DFT-r2SCAN predicts that Ba8La [I4/mmm] has a mean Bader charge (Ba) of 0.19 e and a mean Bader charge (La) of -1.53 e.
DFT-r2SCAN gives LaMnSi2 [Cmcm] a mean Bader charge (La) of 1.44 e, a mean Bader charge (Mn) of 0.37 e and a mean Bader charge (Si) of -0.91 e.
DFT-r2SCAN gives InSiY [Cmcm] a mean Bader charge (Y) of 1.55 e, a mean Bader charge (In) of -0.37 e and a mean Bader charge (Si) of -1.18 e.
DFT-r2SCAN predicts that In6Ir [P4/mmm] has a mean Bader charge (Ir) of -1.30 e and a mean Bader charge (In) of 0.22 e.
DFT-r2SCAN gives Ga2Pd8Te [C2/m] a mean Bader charge (Pd) of -0.21 e, a mean Bader charge (Ga) of 0.68 e and a mean Bader charge (Te) of 0.32 e.
DFT-r2SCAN predicts that AsO5Ta [Pnma] has a mean Bader charge (Ta) of 3.14 e, a mean Bader charge (As) of 2.99 e and a mean Bader charge (O) of -1.23 e.
DFT-r2SCAN gives CuNi2Y [R-3m] a mean Bader charge (Y) of 1.69 e, a mean Bader charge (Ni) of -0.65 e and a mean Bader charge (Cu) of -0.38 e.
DFT-r2SCAN predicts that Ni6BP2 [P-62m] has a mean Bader charge (Ni) of 0.18 e, a mean Bader charge (B) of -0.30 e and a mean Bader charge (P) of -0.39 e.
r2SCAN+U predicts that CsScPuBr6 [P312] has a mean Bader charge (Cs) of 0.89 e, a mean Bader charge (Sc) of 1.83 e, a mean Bader charge (Pu) of 1.68 e and a mean Bader charge (Br) of -0.73 e.
r2SCAN+rVV10 predicts that IrLa6P2S3 [C2/m] has a mean Bader charge (La) of 1.63 e, a mean Bader charge (Ir) of -1.84 e, a mean Bader charge (P) of -1.80 e and a mean Bader charge (S) of -1.45 e.
DFT-r2SCAN predicts that CaIn3Mg [I-4m2] has a mean Bader charge (Ca) of 1.41 e, a mean Bader charge (Mg) of 1.45 e and a mean Bader charge (In) of -0.95 e.
DFT-r2SCAN predicts that Al5Ba [P6/mmm] has a mean Bader charge (Ba) of 1.09 e and a mean Bader charge (Al) of -0.22 e.
DFT-r2SCAN gives As4Ni3PdTi2Zr [Pm] a mean Bader charge (Zr) of 1.63 e, a mean Bader charge (Ti) of 1.44 e, a mean Bader charge (Ni) of -0.14 e, a mean Bader charge (Pd) of -0.46 e and a mean Bader charge (As) of -0.91 e.
r2SCAN+U gives HgCo(CO3)2 [R-3] a mean Bader charge (Hg) of 1.23 e, a mean Bader charge (Co) of 1.51 e, a mean Bader charge (C) of 2.37 e and a mean Bader charge (O) of -1.25 e.
r2SCAN+rVV10 predicts that AuGa4S7 [Pmn21] has a mean Bader charge (Au) of 0.27 e, a mean Bader charge (Ga) of 1.31 e and a mean Bader charge (S) of -0.78 e.
DFT-r2SCAN gives GdYO3 [Pnma] a mean Bader charge (Gd) of 2.11 e, a mean Bader charge (Y) of 2.20 e and a mean Bader charge (O) of -1.44 e.
DFT-r2SCAN predicts that CHfInTi [P-6m2] has a mean Bader charge (Hf) of 1.58 e, a mean Bader charge (Ti) of 1.50 e, a mean Bader charge (In) of -0.86 e and a mean Bader charge (C) of -2.21 e.
r2SCAN+U+rVV10 gives elpasolite Cl6Cs2FeNa a mean Bader charge (Cs) of 0.87 e, a mean Bader charge (Na) of 0.88 e, a mean Bader charge (Fe) of 1.71 e and a mean Bader charge (Cl) of -0.72 e.
r2SCAN+rVV10 gives Lu2O13Te5 [P-1] a mean Bader charge (Lu) of 2.28 e, a mean Bader charge (Te) of 2.41 e and a mean Bader charge (O) of -1.28 e.
DFT-r2SCAN predicts that MnNbNi14 [P4/mmm] has a mean Bader charge (Nb) of 1.25 e, a mean Bader charge (Mn) of 0.74 e and a mean Bader charge (Ni) of -0.14 e.
r2SCAN+rVV10 predicts that CsAuBr6 [P-1] has a mean Bader charge (Cs) of 0.85 e, a mean Bader charge (Au) of 0.55 e and a mean Bader charge (Br) of -0.23 e.
DFT-r2SCAN predicts that NaPtS3U [Cmcm] has a mean Bader charge (Na) of 0.88 e, a mean Bader charge (Pt) of -0.24 e, a mean Bader charge (U) of 2.07 e and a mean Bader charge (S) of -0.90 e.
DFT-r2SCAN gives O8RbRu2Sr [C2/m] a mean Bader charge (Rb) of 0.91 e, a mean Bader charge (Sr) of 1.70 e, a mean Bader charge (Ru) of 2.19 e and a mean Bader charge (O) of -0.87 e.
DFT-r2SCAN gives YCuAl3 [Pnma] a mean Bader charge (Y) of 1.48 e, a mean Bader charge (Cu) of -2.93 e and a mean Bader charge (Al) of 0.48 e.
DFT-r2SCAN gives D019 Ir3W [P63/mmc] a mean Bader charge (W) of 1.34 e and a mean Bader charge (Ir) of -0.45 e.
DFT-r2SCAN predicts that Mg2Pd5SnSi2 [P4/mbm] has a mean Bader charge (Mg) of 1.64 e, a mean Bader charge (Pd) of -0.90 e, a mean Bader charge (Sn) of 0.46 e and a mean Bader charge (Si) of 0.39 e.
DFT-r2SCAN predicts that Bi2CrHf3Zr3 [P-62m] has a mean Bader charge (Hf) of 0.70 e, a mean Bader charge (Zr) of 1.03 e, a mean Bader charge (Cr) of -1.80 e and a mean Bader charge (Bi) of -1.70 e.
DFT-r2SCAN predicts that CoHf2LaN4 [Cmcm] has a mean Bader charge (La) of 1.79 e, a mean Bader charge (Co) of 0.68 e, a mean Bader charge (Hf) of 2.30 e and a mean Bader charge (N) of -1.77 e.
DFT-r2SCAN gives FeRh5In4 [P4/mmm] a mean Bader charge (Fe) of 0.73 e, a mean Bader charge (Rh) of -0.68 e and a mean Bader charge (In) of 0.67 e.
DFT-r2SCAN predicts that Mo10PSi5 [I422] has a mean Bader charge (Mo) of 0.36 e, a mean Bader charge (Si) of -0.48 e and a mean Bader charge (P) of -1.22 e.
DFT-r2SCAN gives Ni4Se8Sn [F-43m] a mean Bader charge (Ni) of 0.56 e, a mean Bader charge (Sn) of 1.16 e and a mean Bader charge (Se) of -0.43 e.
DFT-r2SCAN predicts that AuGeSc [P-6m2] has a mean Bader charge (Sc) of 1.63 e, a mean Bader charge (Au) of -1.24 e and a mean Bader charge (Ge) of -0.38 e.